| Crystal | Space group | System | Functional | Remark | Result |
|---|---|---|---|---|---|
| Cd2AsI | I-42d | - | SevenNet-0 (machine-learned potential) | - | lowest optical phonon frequency at Γ (imaginary shown as negative) 13.20 cm⁻¹ |
| chalcopyrite zinc tin nitride | - | +1% (001) biaxial strain | HSE06 hybrid DFT | - | computed band gap 1.18 eV |
| ordered Sr0.75Ca0.25Cl2 | No. 139 | - | r²SCAN+D3(BJ)-ATM | - | enthalpy of formation -2.88 eV/atom |
| Si3GeSn2 | No. 119 | +3% (001) biaxial strain | DFT (PBEsol) | - | lowest optical phonon frequency at Γ (imaginary shown as negative) 63.78 cm⁻¹; average lattice thermal conductivity at 300 K 39.67 W/m-K; κ_lat ⊥ c at 300 K 44.95 W/m-K; isotopically pure lattice thermal conductivity κ_pure at 300 K, averaged over x, y and z 48.92 W/m-K |
| Lu2Ga2SiGe3O14 | No. 12 | - | r2SCAN meta-GGA | - | mean nearest-neighbour (NN) distance of lutetium for a coordination number of 2 2.223 Å; mean nearest-neighbour (NN) distance of gallium for a coordination number of 2 1.931 Å |
| B19 WIr | Pmma | -2.25% biaxial strain in the (010) plane | HSE06 hybrid DFT | - | computed band gap 0.00 eV |
| CuPt4 | No. 87 | +0.8% (001) biaxial strain | HSE06 hybrid DFT | - | volume per atom 14.7 Å³/atom |
| Rb2NbSeBr3Cl2 | Fmm2 | - | r2SCAN meta-GGA | doubtful | hole eff. mass (directional harmonic avg.) 1.250 m₀ |